Computed values

## clean TiN(100) surface, reaction LaCp3 → C15H14La* + H* (by C-H scission, on the surface's metal atoms; LaCp3 = tris(cyclopentadienyl)lanthanum) at a full inhibitor layer of aniline (bound by aniline → C6H6N* + ½ H2; 4.5 per nm²), less one molecule per cell,, surface cell area 1.78 nm², p = 10 Pa
transition-state theory on rev-vdW-DF2//r²SCAN+rVV10 results
remark: not checked against measurements; assumes that the H is carried off; other bonds change too; with estimated vibrations
log10 of the net rate per site in s⁻¹, ignoring competing reactions (150 °C): -3.2
log10 of the net rate per site in s⁻¹, ignoring competing reactions (250 °C): -2.8
log10 of the net rate per site in s⁻¹, ignoring competing reactions (350 °C): -2.5

## 2×1 reconstruction of the Si0.5Ge0.5 (100) surface terminated with one hydrogen per dimerized atom, reaction GeCl4 → GeCl3* + Cl*, surface cell area 1.22 nm², p = 10 Pa
transition-state theory on rev-vdW-DF2//r²SCAN+rVV10 results
remark: this method missed its lab check on sticking probabilities; one random arrangement of the alloy; other bonds change too; with estimated vibrations
log10 of the net rate per site in s⁻¹, ignoring competing reactions (150 °C): -12.8
log10 of the net rate per site in s⁻¹, ignoring competing reactions (250 °C): -10.3
log10 of the net rate per site in s⁻¹, ignoring competing reactions (350 °C): -8.5
log10 of the net rate per site in s⁻¹, ignoring competing reactions (450 °C): -7.9

## amorphous HfO2 with 6.7 OH per nm², reaction [C8H17O3P]* + HfCl4 → Cl* + [C8H17O3P]HfCl3* at a full inhibitor layer of octylphosphonic acid (bound by OctPO3H2 + OH* → PC8H17O3* + H* + H2O; 5.0 per nm²), 1.19 nm² cell, gas at 10 Pa
transition-state theory on optB88-vdW//r²SCAN+rVV10 results
remark: not checked against measurements; one patch of a glass that a learned potential made; the product can fall back, so it assumes a further step that takes 1 s; the reference layer relaxed to a lower form; the top may be a constrained point on the way into the layer; with estimated vibrations
log10 of the net rate per site in s⁻¹, ignoring competing reactions (150 °C): -22.6
log10 of the net rate per site in s⁻¹, ignoring competing reactions (250 °C): -21.0
log10 of the net rate per site in s⁻¹, ignoring competing reactions (350 °C): -19.9

## wurtzite-structure (B4) CoO(0001) with 5.7 bridging OH per nm², standing in for the native oxide of cobalt, reaction HfCp(NMe2)3 → Hf(C5H5)(NMe2)2* + NMe2* (HfCp(NMe2)3 = (cyclopentadienyl)tris(dimethylamido)hafnium), surface cell area 1.40 nm², p = 10 Pa
transition-state theory on rev-vdW-DF2//r²SCAN+rVV10 results
remark: this method missed its lab check on sticking probabilities; a lower path may exist; includes a rearrangement of the surface; the product can fall back, so it assumes a further step that takes 1 s; this method nearly closes the oxide's gap; with estimated vibrations
log10 of the net rate per site in s⁻¹, ignoring competing reactions (150 °C): -0.4
log10 of the net rate per site in s⁻¹, ignoring competing reactions (250 °C): -4.1
log10 of the net rate per site in s⁻¹, ignoring competing reactions (350 °C): -6.6
log10 of the net rate per site in s⁻¹, ignoring competing reactions (450 °C): -8.3

## hydroxylated rutile SnO2(110) surface, terminal OH density 4.7 nm⁻² and bridging OH density 4.7 nm⁻², reaction O-[C3H9Si]* + Hf(NMe2)4 → O-Hf(NMe2)3* + [C3H9Si]NMe2 (Hf(NMe2)4 = tetrakis(dimethylamido)hafnium) at a full inhibitor layer of (dimethylamino)trimethylsilane (bound by SiMe3(NMe2) + H* → SiC3H9* + C2H7N; 2.3 per nm²), surface cell area 1.29 nm², p = 10 Pa
transition-state theory on r²SCAN+rVV10 results
remark: not checked against measurements; a higher saddle may lie on the way; an electron may have moved between the precursor and the surface; an unconfirmed saddle; may be too low, as electrons probably enter the slab's coarsely sampled conduction band; other bonds change too; sensitive to the slab's thickness; the true top may be higher; with estimated vibrations
log10 of the net rate per site in s⁻¹, ignoring competing reactions (150 °C): -20.3
log10 of the net rate per site in s⁻¹, ignoring competing reactions (250 °C): -17.5
log10 of the net rate per site in s⁻¹, ignoring competing reactions (350 °C): -15.5

## clean copper (111) surface, reaction CoCp(CO)2 → Co(C5H5)(CO)* + CO* (CoCp(CO)2 = dicarbonyl(cyclopentadienyl)cobalt), surface cell area 0.88 nm², p = 10 Pa
transition-state theory on rev-vdW-DF2//r²SCAN+rVV10 results
remark: this method missed its lab check on sticking probabilities; a structure isn't fully relaxed; the product can fall back, so it assumes a further step that takes 1 s
log10 of the net rate per site in s⁻¹, ignoring competing reactions (150 °C): -0.9
log10 of the net rate per site in s⁻¹, ignoring competing reactions (250 °C): -3.3
log10 of the net rate per site in s⁻¹, ignoring competing reactions (350 °C): -4.9
log10 of the net rate per site in s⁻¹, ignoring competing reactions (450 °C): -6.0

## amorphous SiO2 with 4.1 OH per nm², reaction Ru(tmm)(CO)3 → Ru(tmm)(CO)2* + CO (Ru(tmm)(CO)3 = tricarbonyl(trimethylenemethane)ruthenium) at a full inhibitor layer of phenylphosphonic acid (bound by PhPO3H2 + OH* → PC6H6O3* + H2O; 3.4 per nm²), less one molecule per cell,, 1.45 nm² cell, gas at 10 Pa
transition-state theory on ωB97M-V//r²SCAN+rVV10 results
remark: not checked against measurements; a higher saddle may lie on the way; an upper limit; assumes that the by-product leaves freely; from a constrained structure, not a true saddle; one patch of a glass that a learned potential made; the constraint may raise the top; the final products' energy is unknown; the slab has a lower form; with estimated vibrations
log10 of the net rate per site in s⁻¹, ignoring competing reactions (150 °C): -25.9
log10 of the net rate per site in s⁻¹, ignoring competing reactions (250 °C): -21.2
log10 of the net rate per site in s⁻¹, ignoring competing reactions (350 °C): -18.1

## hydroxylated monoclinic ZrO2 (-111) surface with a bridging OH density of 4.5 nm⁻², reaction C2H5O* + H2O → EtOH + OH* at a full inhibitor layer of ethanol (bound by EtOH + OH* → C2H5O* + H2O; 4.5 per nm²), surface cell area 1.33 nm², p = 10 Pa
transition-state theory on ωB97M-V//r²SCAN+rVV10 results
remark: r2SCAN+rVV10 missed its lab check on layers' densities and losses; a lower path may exist; other bonds change too
log10 of the net rate per site in s⁻¹, ignoring competing reactions (150 °C): -0.2
log10 of the net rate per site in s⁻¹, ignoring competing reactions (250 °C): 2.1
log10 of the net rate per site in s⁻¹, ignoring competing reactions (350 °C): 2.3
log10 of the net rate per site in s⁻¹, ignoring competing reactions (450 °C): 2.2

## clean platinum (111) surface, reaction MoO2Cl2 → MoO2Cl* + Cl* at a full inhibitor layer of butylphosphonic acid (bound by BuPO3H2 → PC4H10O3* + ½ H2; 4.8 per nm²), less one molecule per cell,, surface cell area 1.67 nm², p = 10 Pa
transition-state theory on optB88-vdW//r²SCAN+rVV10 results
remark: not checked against measurements; an unconfirmed saddle; the product can fall back, so it assumes a further step that takes 1 s; the reference layer relaxed to a lower form; with estimated vibrations
log10 of the net rate per site in s⁻¹, ignoring competing reactions (250 °C): -5.5
log10 of the net rate per site in s⁻¹, ignoring competing reactions (400 °C): -4.5
log10 of the net rate per site in s⁻¹, ignoring competing reactions (550 °C): -5.8

## bare W(110), reaction HfCl4 → HfCl3* + Cl* at a full inhibitor layer of butanethiol (bound by BuSH → C4H9S* + ½ H2; 6.1 per nm²), less one molecule per cell,, 1.48 nm² cell, gas at 10 Pa
transition-state theory on optB88-vdW//r²SCAN+rVV10 results
remark: not checked against measurements; from a constrained structure, not a true saddle; the inhibitors move aside, over an unknown barrier; the product can fall back, so it assumes a further step that takes 1 s; the reference layer relaxed to a lower form; the top may be a constrained point on the way into the layer; the top of the way in, as none of the reaction's own was located; with estimated vibrations
log10 of the net rate per site in s⁻¹, ignoring competing reactions (150 °C): -7.2
log10 of the net rate per site in s⁻¹, ignoring competing reactions (250 °C): -7.8
log10 of the net rate per site in s⁻¹, ignoring competing reactions (350 °C): -8.8

## amorphous Si3N4 film surface with NH2 and NH site densities of 4.3 and 4.3 nm⁻², respectively, reaction Mo(CO)6 → Mo(CO)5* + CO at a full inhibitor layer of octylphosphonic acid (bound by OctPO3H2 + NH2* → PC8H18O3* + NH3; 4.3 per nm²), surface cell area 1.16 nm², p = 10 Pa
transition-state theory on r²SCAN+rVV10 results
remark: not checked against measurements; from a constrained structure, not a true saddle; its edge-sharing tetrahedra may be unusually reactive; one patch of a glass that a learned potential made; other bonds change too; the final products' energy is unknown; the slab has a lower form; with estimated vibrations
log10 of the net rate per site in s⁻¹, ignoring competing reactions (150 °C): -97.0
log10 of the net rate per site in s⁻¹, ignoring competing reactions (250 °C): -78.5
log10 of the net rate per site in s⁻¹, ignoring competing reactions (350 °C): -65.9

## Si(100)(2×1) saturated with one NH2/H pair per dimer (all NH2 on one side of the row), reaction Si-H* + Ru(EtCp)2 → Si-Ru(EtCp)* + EtCpH (Ru(EtCp)2 = bis(ethylcyclopentadienyl)ruthenium) at a full inhibitor layer of butanethiol (bound by BuSH + NH2* → C4H9S* + NH3; 3.4 per nm²), surface cell area 1.18 nm², p = 10 Pa
transition-state theory on r²SCAN+rVV10 results
remark: not checked against measurements; with estimated vibrations
log10 of the net rate per site in s⁻¹, ignoring competing reactions (150 °C): -26.3
log10 of the net rate per site in s⁻¹, ignoring competing reactions (250 °C): -21.9
log10 of the net rate per site in s⁻¹, ignoring competing reactions (350 °C): -18.9

## clean ruthenium (0001) surface, reaction Ru(tmm)(CO)3 → Ru(tmm)(CO)2* + CO* (Ru(tmm)(CO)3 = tricarbonyl(trimethylenemethane)ruthenium) at a full inhibitor layer of (3-aminopropyl)triethoxysilane (bound by APTES → SiC9H22NO3* + ½ H2; 1.3 per nm²), less one molecule per cell,, surface cell area 1.57 nm², p = 10 Pa
transition-state theory on r²SCAN+rVV10 results
remark: not checked against measurements; from a constrained structure, not a true saddle; with estimated vibrations
log10 of the net rate per site in s⁻¹, ignoring competing reactions (150 °C): 4.2
log10 of the net rate per site in s⁻¹, ignoring competing reactions (250 °C): 4.2
log10 of the net rate per site in s⁻¹, ignoring competing reactions (350 °C): 4.1

## clean cobalt (0001) surface, reaction Ru(acac)2(CO)2 → Ru(acac)(CO)2* + acac* (Ru(acac)2(CO)2 = bis(acetylacetonato)dicarbonylruthenium), surface cell area 1.47 nm², p = 10 Pa
transition-state theory on optB88-vdW//r²SCAN+rVV10 results
remark: r2SCAN+rVV10 missed its lab check on sticking probabilities; a higher saddle may lie on the way; crowded by its periodic images; the adsorbed molecule has a nearly broken bond
log10 of the net rate per site in s⁻¹, ignoring competing reactions (150 °C): 3.9
log10 of the net rate per site in s⁻¹, ignoring competing reactions (250 °C): 4.1
log10 of the net rate per site in s⁻¹, ignoring competing reactions (350 °C): 3.6
log10 of the net rate per site in s⁻¹, ignoring competing reactions (450 °C): 1.2

## OH-terminated amorphous InGaZnO4 (6.9 OH nm⁻²), reaction O-H* + Hf(MeCp)2Me(OMe) → O-Hf(MeCp)2(OMe)* + CH4 (Hf(MeCp)2Me(OMe) = methoxo(methyl)bis(methylcyclopentadienyl)hafnium), surface cell area 1.16 nm², p = 10 Pa
transition-state theory on optB88-vdW//r²SCAN+rVV10 results
remark: r2SCAN+rVV10 missed its lab check on sticking probabilities; one patch of a glass that a learned potential made; the slab has a lower form
log10 of the net rate per site in s⁻¹, ignoring competing reactions (150 °C): 4.1
log10 of the net rate per site in s⁻¹, ignoring competing reactions (250 °C): 4.1
log10 of the net rate per site in s⁻¹, ignoring competing reactions (350 °C): 3.6
log10 of the net rate per site in s⁻¹, ignoring competing reactions (450 °C): 2.6

## amorphous MoO3 with 4.1 OH/nm² (model of the native oxide on Mo), reaction [C6H5N]H* + Ru(EtCp)2 → [C6H5N]Ru(EtCp)* + EtCpH (Ru(EtCp)2 = bis(ethylcyclopentadienyl)ruthenium) at a full inhibitor layer of aniline (bound by aniline + OH* → C6H6N* + H2O; 2.7 per nm²), less one molecule per cell,, surface cell area 1.46 nm², p = 10 Pa
transition-state theory on optB88-vdW//r²SCAN+rVV10 results
remark: not checked against measurements; one patch of a glass that a learned potential made; other bonds change too; with estimated vibrations
log10 of the net rate per site in s⁻¹, ignoring competing reactions (150 °C): -13.6
log10 of the net rate per site in s⁻¹, ignoring competing reactions (250 °C): -11.2
log10 of the net rate per site in s⁻¹, ignoring competing reactions (350 °C): -9.6

## amorphous Ta2O5 with 4.7 OH per nm², carrying the product of O-H* + Ru(acac)3 → O-Ru(acac)2* + Hacac, reaction Ru(acac)2* + H2 → RuH(acac)* + Hacac, surface cell area 1.27 nm², p = 10 Pa
transition-state theory on optB88-vdW//r²SCAN+rVV10 results
remark: not checked against measurements; a higher saddle may lie on the way; a structure isn't fully relaxed; an unconfirmed saddle; from a constrained structure, not a true saddle; one patch of a glass that a learned potential made; the slab has a lower form
log10 of the net rate per site in s⁻¹, ignoring competing reactions (150 °C): -8.7
log10 of the net rate per site in s⁻¹, ignoring competing reactions (250 °C): -6.0
log10 of the net rate per site in s⁻¹, ignoring competing reactions (350 °C): -4.6
log10 of the net rate per site in s⁻¹, ignoring competing reactions (450 °C): -3.6

## amorphous Si2N2O with 1.7 NH2, 3.4 OH and 3.4 NH per nm², reaction N-H* + Hf(MeCp)2Me(OMe) → N-Hf(MeCp)2Me* + MeOH (Hf(MeCp)2Me(OMe) = methoxo(methyl)bis(methylcyclopentadienyl)hafnium), 1.18 nm² cell, gas at 10 Pa
transition-state theory on HSE06-D3(BJ)//r²SCAN+rVV10 results
remark: r2SCAN+rVV10 missed its lab check on sticking probabilities; its edge-sharing tetrahedra may be unusually reactive; one patch of a glass that a learned potential made; the slab has a lower form; with estimated vibrations
log10 of the net rate per site in s⁻¹, ignoring competing reactions (150 °C): -4.4
log10 of the net rate per site in s⁻¹, ignoring competing reactions (250 °C): -4.3
log10 of the net rate per site in s⁻¹, ignoring competing reactions (350 °C): -4.2
log10 of the net rate per site in s⁻¹, ignoring competing reactions (450 °C): -4.1

## Cu2O(100) with 5.6 bridging OH/nm² (model of native copper oxide), reaction O-H* + HfCl4 → O-HfCl3* + HCl at a full inhibitor layer of 3-hexyne (bound by hexyne + H* → C6H11*; 2.8 per nm²), surface cell area 1.43 nm², p = 10 Pa
transition-state theory on r²SCAN+rVV10 results
remark: not checked against measurements; a higher saddle may lie on the way; an unconfirmed saddle; the rate leaves out the wait in a deeper state, so may be far too fast; with estimated vibrations
log10 of the net rate per site in s⁻¹, ignoring competing reactions (150 °C): 3.2
log10 of the net rate per site in s⁻¹, ignoring competing reactions (350 °C): 4.0

## clean molybdenum (110) surface, reaction Ru(tmm)(CO)3 → C7H5O3Ru* + H* (by C-H scission; Ru(tmm)(CO)3 = tricarbonyl(trimethylenemethane)ruthenium) at a full inhibitor layer of acetic acid (bound by AcOH → C2H3O* + O* + ½ H2; 3.9 per nm²), less one molecule per cell,, surface cell area 1.54 nm², p = 10 Pa
transition-state theory on rev-vdW-DF2//r²SCAN+rVV10 results
remark: not checked against measurements; assumes that the H is carried off; no path to this product was searched; with estimated vibrations
log10 of the net rate per site in s⁻¹, ignoring competing reactions (150 °C): -6.9
log10 of the net rate per site in s⁻¹, ignoring competing reactions (250 °C): -6.2
log10 of the net rate per site in s⁻¹, ignoring competing reactions (350 °C): -5.6

## amorphous TiO2 with 4.1 OH per nm², reaction O-H* + Mo(C6H6)2 → O-Mo(C6H6)(C6H6·H)*, 1.46 nm² cell, gas at 10 Pa
transition-state theory on r²SCAN+rVV10 results
remark: this method missed its lab check on sticking probabilities; a lower path may exist; a structure isn't fully relaxed; an electron probably moves on adsorption; one patch of a glass that a learned potential made; the adsorbed molecule is an ion; the path was followed in a higher electronic state; the product can fall back, so it assumes a further step that takes 1 s; with estimated vibrations
log10 of the net rate per site in s⁻¹, ignoring competing reactions (150 °C): -6.4
log10 of the net rate per site in s⁻¹, ignoring competing reactions (250 °C): -3.9
log10 of the net rate per site in s⁻¹, ignoring competing reactions (350 °C): -4.7
log10 of the net rate per site in s⁻¹, ignoring competing reactions (450 °C): -5.8

## amorphous WO3 with 4.1 OH per nm² (a model of tungsten's native oxide), carrying the product of O-H* + Ru(dmpd)2 → O-Ru(dmpd)* + Hdmpd, reaction Ru(dmpd)* + H2 → RuH* + Hdmpd, 1.46 nm² cell, gas at 10 Pa
transition-state theory on r²SCAN+rVV10 results
remark: not checked against measurements; a structure isn't fully relaxed; one patch of a glass that a learned potential made; the precursor's own reaction is doubtful; the product can fall back, so it assumes a further step that takes 1 s
log10 of the net rate per site in s⁻¹, ignoring competing reactions (150 °C): -7.9
log10 of the net rate per site in s⁻¹, ignoring competing reactions (250 °C): -8.5
log10 of the net rate per site in s⁻¹, ignoring competing reactions (350 °C): -8.9
log10 of the net rate per site in s⁻¹, ignoring competing reactions (450 °C): -9.2